Calculated properties

Crystal  Space group  Method  Remark  Result  experimental value
Fm-3m Pt(111) on P6/mmm NdGa2(0001)  -  r2SCAN+rVV10  -  work of interfacial separation 4.25 J/m2; minimum interfacial distance 2.73 Å; work function of the film minus that of the substrate 2.29 eV  -
Pnma IrSi (010) contact on P2$_1$/c As$_2$S$_3$ (010)  -  r2SCAN+rVV10 with HSE06 band edges  this method failed a lab check: a barrier's change between two metals on one substrate  n-type barrier height 1.65 eV; p-type barrier height 1.05 eV  -
P4/nmm PrOBr(001) on Pm-3m BaSnO3(100)  -  r2SCAN+rVV10 with HSE06 band edges  4f levels left out  valence band offset of the film with respect to the substrate -1.91 eV; conduction band offset of the film with respect to the substrate 0.883 eV  -
Mo1 Ni1 P1  P$\bar{6}$2m, no. 189  r2SCAN meta-GGA  -  density ρ 8.47 g/cc; formation energy ΔE$_{cp}$ relative to the most competing phases -41 meV per atom; energy of cohesion 5.14 eV/atom; N(E$_F$) 0.79 per eV per atom  density 8.26 g/cm³ (ordered Fe2P (C22) type, measured density)
Pm$\bar{3}$m TaIr$_3$ (100) on top of Pa$\bar{3}$ PtP$_2$ (100)  -  r2SCAN+rVV10  -  minimum interfacial distance 2.23 Å; interface dipole barrier -0.399 eV  -
I4$_1$/amd Sn (101) on top of Pnma PtSi (011)  -  r2SCAN+rVV10  -  work of interfacial separation 1.53 J/m2; minimum interfacial distance 2.66 Å; work function of the film minus that of the substrate -0.946 eV  -
Pnma Ca$_2$GeO$_4$ (010)/P6$_3$mc ZnO (11$\bar{2}$0) interface, lattice match 2  -  r2SCAN+rVV10 with HSE06 band edges  -  valence band offset of the film with respect to the substrate -1.13 eV; conduction band offset of the film with respect to the substrate 1.80 eV  -
Fm$\bar{3}$m Au (110) on top of C2/c PrNbO$_4$ (010), lattice match 3  -  r2SCAN+rVV10  -  minimum interfacial distance 2.29 Å; interface dipole barrier 0.682 eV  -
amorphous HfO$_2$ with a Mo$_3$La overlayer  -  r2SCAN meta-GGA  a learned potential made the glass; this method failed a lab check: effective work function on HfO₂  effective work function 3.35 eV  -
Ag (111)/YF$_3$ (010)  -  r2SCAN+rVV10 with HSE06 band edges  -  n-type barrier height 3.69 eV  -
P-4m2 AlGaAs2(001) [zincblende (100)] on I-42d SiO2(001)  -  r2SCAN+rVV10 with HSE06 band edges  -  valence band offset of the film with respect to the substrate 4.85 eV; conduction band offset of the film with respect to the substrate -1.23 eV  -
Cmcm Gd$_3$NbO$_7$ (111) on top of C2/c GdNbO$_4$ (110)  -  r2SCAN+rVV10  -  work of interfacial separation 3.04 J/m2; minimum interfacial distance 2.21 Å  -
Fm$\bar{3}$m ZrB$_{12}$ (111) on top of R$\bar{3}$m Ti$_5$Al$_2$C$_3$ (0001)  -  r2SCAN+rVV10  -  work of interfacial separation 8.05 J/m2; minimum interfacial distance 2.41 Å; work function of the film minus that of the substrate 1.33 eV  -
Pnma LaYO$_3$ (100)/I$\bar{4}$2d AgInSe$_2$ (110) interface  -  r2SCAN+rVV10 with HSE06 band edges  -  valence band offset of the film with respect to the substrate -1.69 eV; conduction band offset of the film with respect to the substrate 3.78 eV  -
P6$_3$/mmc Mg (0001) on top of P6$_3$/mmc Hf$_2$S (10$\bar{1}$0)  -  r2SCAN+rVV10  -  work of interfacial separation 1.59 J/m2; minimum interfacial distance 2.37 Å; work function of the film minus that of the substrate -0.417 eV  -
LiCoO2(0001) (R-3m)/MoSe2(0001) (P6_3/mmc) stack  -  r2SCAN+rVV10  -  work of interfacial separation 0.448 J/m2; minimum interfacial distance 2.64 Å; interface dipole barrier -1.73 eV  -